damiaoite (PtIn₂), Ga on the In site, x_Ga = 6.25%; N12; density of states within about 0.4 eV of the Fermi level 0.416 states/eV per atom
SrGeF, (11-20) slab, thickness ≈ 8 Å, indices referred to the ordered cell, Si substituted for the outermost Ge; rMS-RPBEl; electron affinity 2.65 eV